Simulation summary

Q: What does r²SCAN give for tetragonal BaPd4Al8 (space group I4/mmm, #139)?
A: The unscreened plasma energy of free electrons is 4.27 eV, the least unscreened plasma energy over polarisations is 3.63 eV, the lowest plasmon is 14.86 eV, the plasmonic quality −ε1/ε2 at 633 nm is 0.05, the sunlight absorbed by an opaque piece is 40 % and the daylight through a 10 nm film is 25 %.

Task: estimate the r2SCAN + spin-orbit coupling result for BiSnSbO6 (space group P-31c).
Answer: valence spin splitting 0.00 meV, valence spin splitting coefficient α 0.00 eV Å, conduction spin splitting 0.00 meV and conduction spin splitting coefficient α 0.00 eV Å

Task: estimate the HSE result for monoclinic KTl2UCl8 (space group P2/m, #10).
Answer: calculated band gap 1.9 eV

Task: estimate the r2SCAN+rVV10 result for tetragonal Sn2SbSe (space group P4mm, #99).
Answer: permittivity at 633 nm (ε1) -15 and permittivity at 633 nm (ε2) 32

Task: estimate the r2SCAN+rVV10 result for monoclinic CsAgCl4 (space group C2/c, #15).
Answer: electron mass (at 11° from the normal to the bc plane) 1.2 m_e, electron mass (at 11° from c) 4.5 m_e and electron mass (along b) 7.5 m_e

Task: estimate the r²SCAN result for orthorhombic Ni6CuAl5 (space group Immm, #71).
Answer: states at the Fermi level per eV per atom of its element (Ni 3d) 0.56, states at the Fermi level per eV per atom of its element (Cu 3d) 0.13 and states at the Fermi level per eV per atom of its element (Al 3p) 0.27

Q: What does r²SCAN give for Na2W4O13 (space group P-1)?
A: The cohesive energy with spin-orbit coupling is 5.98 eV/atom.

Q: What does r²SCAN give for monoclinic Ca3Zr2SnN6 (space group C2/m, #12)?
A: The energy of formation is -1.3 eV/atom.

Q: What does r²SCAN give for Hf2NiRh5 (space group Pbam)?
A: The nearest neighbours (Ni–Rh) is 2.70 Å and the nearest neighbours (Hf–Rh) is 2.71 Å.

Q: What does r2SCAN+U give for triclinic NiCr2V3(PO4)6 (space group P1, #1)?
A: The bulk over shear modulus is 2.67, the longitudinal sound speed is 8.20 km/s, the transverse sound speed is 4.10 km/s, the mean sound speed is 4.60 km/s, the Debye temperature is 604 K and the minimum lattice thermal conductivity is 1.8 W/(m K).

Q: What does r²SCAN give for tetragonal Ni2IrPd (space group P4/mmm, #123)?
A: The nearest neighbours (Ni–Ir) is 2.56 Å and the nearest neighbours (Ni–Pd) is 2.63 Å.

Task: estimate the HSE result for monoclinic silver tetrachloroaurate (space group C2/c, #15).
Answer: calculated least direct gap 1.78 eV, calculated band gap with spin-orbit coupling 1.83 eV and calculated least direct gap with spin-orbit coupling 1.83 eV

Task: estimate the r²SCAN result for Sc4Ni3Pt (space group R-3m).
Answer: mean Bader basin volume (Sc) 10.6 Å³, mean Bader basin volume (Ni) 19.9 Å³ and mean Bader basin volume (Pt) 26.9 Å³

Task: estimate the r2SCAN+rVV10 result for orthorhombic Sr2BiAlTe5 (space group Cmc21, #36).
Answer: elastic constant (C44) 13.9 GPa, elastic constant (C55) 32.3 GPa and elastic constant (C66) 18.5 GPa

Q: What does r²SCAN give for monoclinic BaLaCdTaO6 (space group Cm, #8)?
A: The electrons per atom (filled shells, Ba 5p) is 5.9, the band centre from the valence band top (filled shells, Ba 5p) is -10.44 eV, the electrons per atom (filled shells, La 5d) is 1.2, the band centre from the valence band top (filled shells, La 5d) is -2.55 eV, the electrons per atom (filled shells, La 4f) is 0.2 and the band centre from the valence band top (filled shells, La 4f) is -1.70 eV.

Q: What does r²SCAN give for orthorhombic Be2AmSi2O7 (space group Pmn21, #31)?
A: The energy of formation is -3.0 eV/atom.

Q: What does r²SCAN give for tetragonal NbNiAuAl (space group P4mm, #99)?
A: The electrons per atom (filled shells, Nb 4d) is 4.3, the band centre from the Fermi level (filled shells, Nb 4d) is -2.26 eV, the electrons per atom (filled shells, Ni 3d) is 8.9, the band centre from the Fermi level (filled shells, Ni 3d) is -2.41 eV, the electrons per atom (filled shells, Au 5d) is 9.6 and the band centre from the Fermi level (filled shells, Au 5d) is -5.61 eV.

Q: What does r2SCAN+U shifted to the HSE06 gap give for triclinic SrV(PO4)2 (space group P-1, #2)?
A: The refractive index at 589 nm (at 36° from b) is 1.68, the refractive index at 589 nm (at 24° from c) is 1.84 and the refractive index at 589 nm (at 48° from a) is 1.88.

Task: estimate the r²SCAN result for orthorhombic Zr3Al5 (space group Cmcm, #63).
Answer: interband ε2 (3 eV) 16 and interband ε2 (5 eV) 12

Q: What does r²SCAN give for tetragonal Ag2ZrSn (space group P4/mmm, #123)?
A: The volume is 20 Å³/atom.

Task: estimate the r²SCAN result for La2Au4Zn5 (space group Fmmm).
Answer: electrons per atom (filled shells, Zn 3d) 10 and band centre from the Fermi level (filled shells, Zn 3d) -7.56 eV

Task: estimate the r2SCAN + spin-orbit coupling result for tetragonal CdZrWO6 (space group P42nm, #102).
Answer: valence spin splitting 0.00 meV and conduction spin splitting 3 meV

Task: estimate the r2SCAN+rVV10 result for Tl2TcI2Cl4 (space group C2/m).
Answer: sizes of spin moments (with spin-orbit coupling, Tc) 2.02 μB

Q: What does r2SCAN+rVV10 shifted to the HSE06 gap give for tetragonal Tl2MgGeSe4 (space group I-42m, #121)?
A: The calculated onset above band gap is 1.05 eV, the onset of direct absorption at 10 per μm is 2.60 eV, the direct absorption at 589 nm is 1.2 per μm and the efficiency of an ideal solar cell 0.5 μm thick by direct absorption is 10.4 %.

Q: What does r2SCAN+rVV10 give for monoclinic La4GaTe3 (space group P2/c, #13)?
A: The volume is 33 Å³/atom.

Task: estimate the r²SCAN result for orthorhombic Y2AgSi3 (space group Imm2, #44).
Answer: mean Bader basin volume (Y) 16.0 Å³, mean Bader basin volume (Ag) 23.5 Å³ and mean Bader basin volume (Si) 21.3 Å³

Task: estimate the r2SCAN+rVV10 result for Cs2KCmI6 (space group Fm-3m).
Answer: electron density of states mass 16 m_e, effective density of conduction states at 300 K 1.6e+21 per cm³, distance to the next conduction band of its spin 0.09 eV, distance to the conduction bottom of the other spin 0.71 eV, hole mass 1.7 m_e and hole density of states mass 6.5 m_e

Task: estimate the r2SCAN+rVV10 result for monoclinic CsRbHgBr4 (space group P21/m, #11).
Answer: hole mass (along b) 0.40 m_e, hole mass (at 10° from a) 6.5 m_e and hole mass (at 10° from the normal to the ab plane) 13 m_e

Q: What does r²SCAN give for orthorhombic V3Mn4Ge (space group Pmmm, #47)?
A: The elastic constant (C11) is 177 GPa, the elastic constant (C12) is 64.6 GPa, the elastic constant (C13) is 69.0 GPa, the elastic constant (C22) is 219 GPa, the elastic constant (C23) is 25.2 GPa and the elastic constant (C33) is 218 GPa.

Task: estimate the r²SCAN result for hexagonal HfAg2Zn3 (space group P6/mmm, #191).
Answer: mean Bader charge (Hf) 1.57 e, mean Bader charge (Ag) -0.72 e and mean Bader charge (Zn) -0.04 e

Task: estimate the r²SCAN result for PbZnUO5 (space group C2/c).
Answer: mean electron mass 20.00 m_e

Task: estimate the r²SCAN result for tetragonal Fe4Ni4Rh5 (space group I4/m, #87).
Answer: mean Bader basin volume (Fe) 10.4 Å³, mean Bader basin volume (Ni) 11.3 Å³ and mean Bader basin volume (Rh) 15.2 Å³